cubic Ba2O6PmSb (Fm-3m, No. 225), 121Sb Mössbauer spectrum by DFT (r2SCAN) => δ_IS (Sb, rel. to InSb) 8.33 mm/s, electric quadrupole interaction parameter eQV_zz for antimony 0.00 mm/s
Pd2RhSb (F-43m), 121Sb Mössbauer spectrum by DFT (r2SCAN) => δ_IS (Sb, rel. to InSb) 2.26 mm/s, electric quadrupole interaction parameter eQV_zz for antimony 0.00 mm/s
monoclinic BNa3O7PSb (P21/m, No. 11), 121Sb Mössbauer spectrum by DFT (r2SCAN) => δ_IS (Sb, rel. to InSb) -6.02 mm/s, electric quadrupole interaction parameter eQV_zz for antimony 16.18 mm/s, V_zz at the Sb nucleus -36.9 ×10²¹ V/m², η_Q(Sb) 0.16
BaMgAgSb2 (I-4m2), 121Sb Mössbauer spectrum by r²SCAN+rVV10 => δ_IS (Sb, rel. to InSb) 0.11 mm/s, electric quadrupole interaction parameter eQV_zz for antimony -9.45 mm/s, V_zz at the Sb nucleus 21.6 ×10²¹ V/m², η_Q(Sb) 0.53
hexagonal Nd5Sb3 (P63/mcm, No. 193), 121Sb Mössbauer spectrum by r²SCAN+rVV10 => δ_IS (Sb, rel. to InSb) 1.39 mm/s, electric quadrupole interaction parameter eQV_zz for antimony -2.86 mm/s, V_zz at the Sb nucleus 6.53 ×10²¹ V/m², η_Q(Sb) 0.58
Pd8SbAs2 (C2/m), 121Sb Mössbauer spectrum by DFT (r2SCAN) => δ_IS (Sb, rel. to InSb) 1.61 mm/s, electric quadrupole interaction parameter eQV_zz for antimony 4.47 mm/s, V_zz at the Sb nucleus -10.2 ×10²¹ V/m², η_Q(Sb) 0.74
Li6BiSb (R-3m), 121Sb Mössbauer spectrum by DFT (r2SCAN) => δ_IS (Sb, rel. to InSb) 1.82 mm/s, electric quadrupole interaction parameter eQV_zz for antimony 0.30 mm/s, V_zz at the Sb nucleus -0.69 ×10²¹ V/m², η_Q(Sb) 0.00
AcMg3Sb3 (R-3), 121Sb Mössbauer spectrum by r²SCAN+rVV10 => δ_IS (Sb, rel. to InSb) 1.32 mm/s, electric quadrupole interaction parameter eQV_zz for antimony 1.76 mm/s, V_zz at the Sb nucleus 4.01 ×10²¹ V/m², η_Q(Sb) 0.97
tetragonal MgO6RuSb (P42nm, No. 102), 121Sb Mössbauer spectrum by DFT (r2SCAN) => δ_IS (Sb, rel. to InSb) 7.90 mm/s, electric quadrupole interaction parameter eQV_zz for antimony 1.87 mm/s, V_zz at the Sb nucleus -4.27 ×10²¹ V/m², η_Q(Sb) 0.49
Au4SnSb (P1), 121Sb Mössbauer spectrum by DFT (r2SCAN) => δ_IS (Sb, rel. to InSb) -1.97 mm/s, electric quadrupole interaction parameter eQV_zz for antimony 3.45 mm/s, V_zz at the Sb nucleus -7.86 ×10²¹ V/m², η_Q(Sb) 0.10
cubic MnMoSb (F-43m, No. 216), 121Sb Mössbauer spectrum by DFT (r2SCAN) => δ_IS (Sb, rel. to InSb) 3.22 mm/s, electric quadrupole interaction parameter eQV_zz for antimony -0.04 mm/s, V_zz at the Sb nucleus 0.091 ×10²¹ V/m², η_Q(Sb) 0.00
monoclinic HPbRb2Sb (P21/m, No. 11), 121Sb Mössbauer spectrum by r²SCAN+rVV10 => δ_IS (Sb, rel. to InSb) -0.24 mm/s, electric quadrupole interaction parameter eQV_zz for antimony 8.64 mm/s, V_zz at the Sb nucleus -19.7 ×10²¹ V/m², η_Q(Sb) 0.32